Computed values

crystal	space group	system	functional	electron affinity (EA) [eV]
ZrSiC2	R3m	(11-20) surface, 8.2 Å film	optB88-vdW	2.90